Calculated properties

[r²SCAN] La2IrAu3Ga4 (P-4m2, #115): formation energy = -0.74 eV per atom
[r²SCAN] Na2PuF6 (P-3, #147): formation energy = -3.56 eV per atom
[r²SCAN+rVV10] Mn2CrHf2N5 (R3m, #160): formation energy = -1.27 eV per atom
[r²SCAN] V5Al3N (P63/mcm, #193): formation energy = -0.46 eV per atom
[GGA-PBE] NaBa2BrF4 (P4/mmm, #123): formation energy = -3.18 eV per atom
[r²SCAN+U] TiV2O5 (Cc, #9): formation energy = -2.82 eV per atom
[r²SCAN] Cu2ScInS4 (I-42m, #121): formation energy = -0.98 eV per atom
[GGA-PBE] sodium cyanate (P213, #198): formation energy = -0.89 eV per atom